SrIrPtSn2 (space group P4/nmm) / DFT (r2SCAN) / states at Fermi level with spin-orbit coupling: 0.56 per eV per atom
ThRu₃C (space group Pm3̄m) / DFT (r2SCAN) / states at Fermi level with spin-orbit coupling: 0.38 per eV per atom
TiTaO₄ (space group Cmmm) / DFT (r2SCAN) / states at Fermi level with spin-orbit coupling: 0.37 per eV per atom / cohesive energy with spin-orbit coupling: 7.04 eV/atom
Sc₂SbTe (space group P6₃/mmc) / r²SCAN+rVV10 / states at Fermi level with spin-orbit coupling: 0.61 per eV per atom
GaTa4Se8 (space group F-43m) / DFT (r2SCAN) / states at Fermi level with spin-orbit coupling: 0.58 per eV per atom
PtSbSe₄ (space group C2/m) / r²SCAN+rVV10 / states at Fermi level with spin-orbit coupling: 0.58 per eV per atom
BiMn(AsO₄)₂ (space group Imm2) / DFT (r2SCAN) / states at Fermi level with spin-orbit coupling: 0.25 per eV per atom
CaRhSn (space group P4/nmm) / r²SCAN+rVV10 / states at Fermi level with spin-orbit coupling: 0.56 per eV per atom
VTeS (space group R3̄m) / r²SCAN+rVV10 / states at Fermi level with spin-orbit coupling: 0.33 per eV per atom
Sr₂RhIrSi₂ (space group P4̄m2) / r²SCAN+rVV10 / states at Fermi level with spin-orbit coupling: 0.43 per eV per atom
BaPtAl (space group P4/nmm) / r²SCAN+rVV10 / states at Fermi level with spin-orbit coupling: 0.62 per eV per atom
kotulskite (PdTe) (space group P6₃/mmc) / DFT (r2SCAN) / states at Fermi level with spin-orbit coupling: 0.55 per eV per atom